Computed values

Within r²SCAN, a (331)-oriented surface of HgPtMg2 (Fm-3m) is found to have a surface energy of 0.81 J/m².
Nb5Ba2O9 (P4/mmm) was studied in r2SCAN+rVV10, where its magnetic moment equals 0.00 μB per atom.
Within r²SCAN, Zn2AsSe (P-4m2) is found to have a magnetic moment of 0.00 μB per atom.
Within r²SCAN, Y2O2S (P63/mmc) is found to have a shear modulus of 67 GPa and a Young's modulus of 170 GPa.
Nb7Ti2O9 (P4/mmm) was studied in r2SCAN+U, where its volume equals 12.2 Å³ per atom.
Within Boltzmann equation in PET-MAD, on a structure that the potential relaxed and DFT didn't, TiGe2O6 (P42/mnm) (temperature: 300) is found to have a share of the lattice thermal conductivity that is tunnelling between modes at 300 K by the Boltzmann equation in a learned potential of 3.75 %, a share of the heat-carrying phonons' scattering that is by four-phonon collisions at 300 K by the Boltzmann equation in a learned potential of 3.7 %, a free path beyond which half of the heat is carried at 300 K by the Boltzmann equation in a learned potential of 51.4 nm, a lattice thermal conductivity along a at 300 K by the Boltzmann equation in a learned potential of 17.81 W/(m K), a lattice thermal conductivity along b at 300 K by the Boltzmann equation in a learned potential of 17.81 W/(m K) and a lattice thermal conductivity along c at 300 K by the Boltzmann equation in a learned potential of 23.98 W/(m K).
Within r²SCAN, Nb3Ta3O10F8 (Cm) is found to have a root-mean-square Fermi velocity of 3.83 10⁵ m/s, a plasma frequency along a of 2.43 eV, a plasma frequency along b of 3.04 eV and a plasma frequency along c of 2.36 eV.
TiRaO3 (P4mm) was studied in r²SCAN (remark: without LO-TO splitting), where its highest zone-center phonon equals 635 cm⁻¹.
Within r²SCAN, GaNbSi (Fdd2) is found to have a volume of 15.5 Å³ per atom.
The (102) surface of LaOSe (P21/c) was studied in r²SCAN, where its surface energy equals 0.44 J/m².
Zn3Au4Mg (Im-3m) was studied in r²SCAN, where its root-mean-square Fermi velocity equals 14.49 10⁵ m/s.
Zr3Lu2O9 (P-1) was studied in r²SCAN, where its formation energy equals -3.77 eV per atom.